First-principles data

Compound  Symmetry  Functional  Calculated minimum vertical band gap [eV]
LiBeZrAu  F$\bar{4}$3m  HSE06  1.339